First-principles data

transition-state theory on optB88-vdW//r2SCAN+rVV10 gives the reaction [C6H6N]* + HfCp(OMe)3 → OMe* + [C6H6N]Hf(C5H5)(OMe)2 (HfCp(OMe)3 = (cyclopentadienyl)trimethoxohafnium) at a full inhibitor layer of aniline (bound by aniline + OH* → C6H6N* + H2O; 4.2 per nm²), less one molecule per cell, on amorphous HfO2 surface with an OH density of 6.7 nm⁻² (1.19 nm² surface unit cell, gas-phase pressure of 10 Pa) (remark: not checked against measurements; from a constrained structure, not a true saddle; in the adsorbed product the ligand only bridges to the surface; one patch of a glass that a learned potential made; the products lie above the transition state; with estimated vibrations) a log10(net TOF / s⁻¹) at 150 °C, without competing reactions of -7.2, a log10(net TOF / s⁻¹) at 250 °C, without competing reactions of -7.7 and a log10(net TOF / s⁻¹) at 350 °C, without competing reactions of -8.0.

optB88-vdW//r2SCAN+rVV10 gives dicarbonyl(cyclopentadienyl)cobalt adsorbed on bare Cu(111) (0.88 nm² cell) (remark: not checked against measurements; a structure isn't fully relaxed) an energy change on adsorption of the intact molecule (negative if bound) of -0.95 eV.

r2SCAN+rVV10 predicts that the reaction O-[C3H9Si]* + GaMe3 → O-GaMe2* + [C3H9Si]Me (GaMe3 = trimethylgallium) at a full inhibitor layer of (dimethylamino)trimethylsilane (bound by SiMe3(NMe2) + H* → SiC3H9* + C2H7N; 2.8 per nm²) on amorphous SiO2 surface with an OH density of 4.1 nm⁻² (1.45 nm² periodic slab model) (remark: one patch of a glass that a learned potential made; the slab has a lower form) has a Si–C distance of the forming or breaking bond in the activated complex of 2.20 Å, a Ga–O distance of the forming or breaking bond in the activated complex of 1.96 Å, a Si–O distance of the forming or breaking bond in the activated complex of 2.13 Å and a Ga–C distance of the forming or breaking bond in the activated complex of 2.20 Å.

transition-state theory on optB88-vdW//r2SCAN+rVV10 gives the reaction [C7H8N]* + Ru(EtCp)2 → EtCp* + [C7H8N]Ru(EtCp) (Ru(EtCp)2 = bis(ethylcyclopentadienyl)ruthenium) at a full inhibitor layer of p-toluidine (bound by toluidine → C7H8N* + ½ H2; 5.6 per nm²) on bare TiN(100) surface (1.78 nm² surface unit cell, gas-phase pressure of 10 Pa) (remark: not checked against measurements; a surface atom is drawn up, over an unknown barrier; an inhibitor lifts off the surface, over an unknown barrier; from a constrained structure, not a true saddle; its electronic state is in doubt; the final products' energy is unknown; with estimated vibrations) a log10(net TOF / s⁻¹) at 150 °C, without competing reactions of -93.0, a log10(net TOF / s⁻¹) at 250 °C, without competing reactions of -75.4 and a log10(net TOF / s⁻¹) at 350 °C, without competing reactions of -63.4.

r2SCAN+rVV10 predicts that the reaction HfCp(NMe2)3 → Hf(C5H5)(NMe2)2* + NMe2* (HfCp(NMe2)3 = (cyclopentadienyl)tris(dimethylamido)hafnium) on H-terminated Ru(0001) with one H atom in every fcc hollow (1.01 nm² periodic slab model) (remark: this method missed its lab check on barriers; an approximate top, which may be no true saddle; crowded by its periodic images) has a transition-state energy relative to the separated reactants of 0.44 eV.

transition-state theory on r2SCAN+rVV10 gives the reaction O-H* + Hf(NMe2)4 → O-Hf(NMe2)3* + HNMe2 (Hf(NMe2)4 = tetrakis(dimethylamido)hafnium) at a full inhibitor layer of 3-hexyne (bound by hexyne + H* → C6H11*; 2.7 per nm²), less one molecule per cell, on a-MoO3 surface (4.1 OH nm⁻²) representing the native oxide of molybdenum (1.46 nm² surface unit cell, gas-phase pressure of 10 Pa) (remark: not checked against measurements; a surface atom is drawn up, over an unknown barrier; from a constrained structure, not a true saddle; one patch of a glass that a learned potential made; with estimated vibrations) a log10 of the backward rate constant (s⁻¹) at 250 °C of 6.7 and a log10 of the reactive sticking probability at 250 °C of 0.0.

rev-vdW-DF2//r2SCAN+rVV10 predicts that the reaction O-H* + MoF6 → O-MoF5* + HF (with that O pulled off the surface in the product's settled form) on amorphous InGaZnO4 with 6.9 OH per nm² (1.16 nm² cell) (remark: r2SCAN+rVV10 missed its lab check on barriers; one patch of a glass that a learned potential made; other bonds change too; the slab has a lower form) has a transition-state energy relative to the separated reactants of -0.77 eV.

transition-state theory on r2SCAN+rVV10 predicts that diethylzinc adsorbed on a full inhibitor layer of (dimethylamino)trimethylsilane (bound by SiMe3(NMe2) + H* → SiC3H9* + C2H7N; 2.7 per nm²) on amorphous Al2O3 surface with an OH density of 7.2 nm⁻² (1.11 nm² periodic slab model) (remark: not checked against measurements; one patch of a glass that a learned potential made; the slab has a lower form; with estimated vibrations) has an Arrhenius E_a for molecular desorption at 250 °C of 0.63 eV, a log10 A (s⁻¹), molecular desorption, 250 °C of 17.0, a log10(k_des/s⁻¹) for molecular desorption at 150 °C of 9.4, a log10(k_des/s⁻¹) for molecular desorption at 250 °C of 10.9 and a log10(k_des/s⁻¹) for molecular desorption at 350 °C of 11.9.

rev-vdW-DF2//r2SCAN+rVV10 predicts that the reaction [C4H9S]* + WOCl4 → Cl* + [C4H9S]WOCl3 at a full inhibitor layer of butanethiol (bound by BuSH → C4H9S* + ½ H2; 6.1 per nm²), less one molecule per cell, on clean (110) facet of W (1.48 nm² periodic slab model) (remark: not checked against measurements; the reference layer relaxed to a lower form) has a reaction energy between isolated reactants and isolated products of 1.02 eV.